{"compound": "clean (110) surface of RuAl", "system": "surface Ru atom (bonded to 6 Al and 4 Ru, and to In of the adsorbate; level with the adsorbate-free surface's top heavy atom; one of 2 alike) beside reacted InMe3 (split into CH3In (on Al and Ru) and 2 × CH3 (on Al and Ru)), adsorbed at a surface density of 1.00 × 10¹⁴ per cm²", "method": "r2SCAN ΔSCF on r2SCAN+rVV10 geometries", "remark": "its lab check passed, but had no case like this; other products may be lower", "core-level Ru 3d5/2 binding-energy shift (relative to the substrate's own line) [eV]": -0.02, "initial-state part of the Ru 3d5/2 shift (relative to the substrate's own line) [eV]": 0.04, "final-state (screening) part of the Ru 3d5/2 shift (relative to the substrate's own line) [eV]": -0.06}